Computed values

the reaction BH3* + F* → BH2* + HF* on Mo(110); harmonic transition-state theory on RPBE//rev-vdW-DF2; 200 °C forward rate constant per site at unit coverages, log10(k/s⁻¹): -1.7; 300 °C forward rate constant per site at unit coverages, log10(k/s⁻¹): 1.2; 400 °C forward rate constant per site at unit coverages, log10(k/s⁻¹): 3.1; log10 of the reverse rate constant in s⁻¹ at 300 °C, per site at unit coverages: 10.1
surface reaction CCH$_{2}$CHC_ads → CCHCHC_ads + H_ads on single-crystal Ru(0001); harmonic transition-state theory on optB88-vdW//rev-vdW-DF2 (remark: the same calculation in rev-vdW-DF2 missed its lab check on barriers); log10 k$_{f}$(200 °C) in s⁻¹: 9.3; log10 k$_{f}$(300 °C) in s⁻¹: 10.0; log10 k$_{f}$(400 °C) in s⁻¹: 10.4; log10 of the reverse rate constant in s⁻¹ at 300 °C, per site at unit coverages: 5.9